1. CrSn$_{2}$ (001) (Fddd, no. 70), terminated by Sn over Sn and, on the other side, terminated by Sn over Cr: r²SCAN average surface energy 0.62 J m-2, mean direction-averaged surface stress (tensile positive) 0.8 N/m
2. La6Co13Sn (I4/mcm), (103) surface, ending in Co over Co, Co, Co, La, Co, 2 Co, La, LaCo, Sn, LaCo, La, 2 Co, Co, La, Co, Co, Co, Co, Co, La and 3 Co and, on the other side, ending in Co over La and 3 Co: r²SCAN average surface energy 1.40 J m-2, mean direction-averaged surface stress (tensile positive) 1.1 N/m
3. VPd$_{6}$In (101) (P4/mmm, no. 123), terminated by Pd over PdIn and, on the other side, terminated by Pd over VPd: r²SCAN average surface energy 1.81 J m-2, mean direction-averaged surface stress (tensile positive) 1.4 N/m
4. TiV$_{15}$O$_{24}$ (011) (P1, no. 1), terminated by 4 O over TiV$_{3}$ and, on the other side, terminated by 4 O over 4 V, 4 O, 4 V, 4 O, 4 O and 4 V: r²SCAN average surface energy 1.39 J m-2, mean direction-averaged surface stress (tensile positive) 0.6 N/m
5. MgZnS$_{2}$ (100) (P$\bar{4}$m2, no. 115), terminated by MgS over ZnS and, on the other side, terminated by ZnS over MgS: r²SCAN average surface energy 0.60 J m-2, mean direction-averaged surface stress (tensile positive) 0.2 N/m
6. Sr$_{2}$Ti$_{6}$O$_{13}$ (100) (C2/m, no. 12), terminated by O over Sr and, on the other side, terminated by Sr over O: r2SCAN+U average surface energy 0.97 J m-2, E − E$_{VBM}$ of occupied surface states 0.38 eV, mean direction-averaged surface stress (tensile positive) 0.7 N/m
7. Cu3SiO4 (I-42m), (112) surface, ending in half a plane of O over Cu3Si and, on the other side, ending in half a plane of O over 3 O: r²SCAN average surface energy 0.73 J m-2, mean direction-averaged surface stress (tensile positive) 1.0 N/m
8. La$_{2}$NiGa$_{10}$ (001) (I4/mmm, no. 139), terminated by half a plane of La over Ga: r²SCAN average surface energy 1.12 J m-2, mean direction-averaged surface stress (tensile positive) 2.2 N/m